DFT results

Crystal	System	Theory	Remark	Result
clean Si(111)-2×2 with adatoms	band of the Si-B stretch of BH2 bonded to Si (mixed with the motion of the slab's own bonds; one mode per cell) at the reacting site after the step BH3(g) → BH2* + H* (at an adatom and the nearest rest atom (bare Si and bare Si)), 1.5 nm² cell	rev-vdW-DF2	the product may have lower forms	average length of the stretching bonds 1.981 Å
β-Si3N4(0001) with 6.0 NH2 and 6.0 NH per nm²	band of the N-H stretch of weakly hydrogen-bonded NH bonded to two Si (one mode per cell) at the reacting site before the step N-H* + SiMe3Cl → N-SiMe2Cl* + CH4, 1.5 nm² cell	PBEsol	-	average length of the stretching bonds 1.040 Å
α-cristobalite SiO2(101) with 4.9 single silanols per nm²	band of the symmetric C-H stretch of CH3 bonded to N (2 modes per cell) at the reacting site after the step O-H* + SiMe2(NMe2)2 → O-SiMe2(NMe2)* + HNMe2, 1.6 nm² cell	PBEsol	the product may have lower forms	average length of the stretching bonds 1.108 Å
hydroxyl-covered (0001) face of alpha-Al$_2$O$_3$ with 15.3 bridged OH groups/nm²	band of the symmetric Si-H stretch of SiH3 bonded to O (one mode per cell) at the reacting site after the step O-H* + SiH3(NSi2H6) → O-SiH3* + disilazane, 1.4 nm² cell	r²SCAN+rVV10	the product may have lower forms	average length of the stretching bonds 1.486 Å; Cartesian force constant of the bonded pair projected onto the bond axis 16.0 eV/Å²